DFT results

crystal; symmetry; case; functional; remark; volume strain εV [%]
tetragonal NdZn2Si2; I4/mmm, no. 139; at 2 GPa; PBEsol; -; -2.123
trigonal ZnGeNAs; P3m1, no. 156; at 2.5 GPa; PBE; -; -2.978
rhombohedral LuAgPF; R3m, no. 160; at 2 GPa; PBE+D3(BJ); -; -1.999
rhombohedral In2B3N3As2; R3m, no. 160; at 6 GPa; r2SCAN+rVV10; -; -5.969
tetragonal PbZrO2Se; P4/mmm, no. 123; at 10 GPa; PBE; doubtful: the cell may not be fully relaxed; -8.399
tetragonal InGeSbTe4; I-4m2, no. 119; at 4 GPa; PBEsol; -; -7.135
tetragonal YNbO4 (yttrium niobate); P-4m2, no. 115; at 12 GPa; PBE; -; -6.329
tetragonal ScAlO3 (scandium aluminate); I4/mcm, no. 140; at 12 GPa; PBEsol; -; -5.070
ZrReS2Te2; P-6m2; at 1.5 GPa; r2SCAN+D3(BJ); -; -3.840
tetragonal Sr2RuSnO6; P4/mmm, no. 123; at 4 GPa; PBE; not the ground state; -2.485
tetragonal SrMnSi2; I4/mmm, no. 139; at 4 GPa; PBE; -; -5.990
rhombohedral BiRu2AsO6; R3, no. 146; at 6 GPa; PBEsol; -; -4.162
hexagonal YAgO3; P63cm, no. 185; at 4 GPa; PBE; -; -2.831
rhombohedral NaYF4 (sodium yttrium fluoride); R-3m, no. 166; at 2.5 GPa; LDA; -; -3.652
rhombohedral ScInO3; R32, no. 155; at 6 GPa; PBEsol; -; -3.139
rhombohedral TiCrN2; R-3m, no. 166; at 4.5 GPa; PBEsol; -; -1.482